compound	space group	system	method	remark	result
Ta2SiGe	Pmmm	on the lattice of Hf2SiGe	PBE	doubtful	average band velocity magnitude at E$_F$ 6.319 10⁵ m/s
Ge3Si3N8	C2	-3% uniaxial strain along [001]	HSE06@PBE	-	calculated E$_g$ (direct) 4.416 eV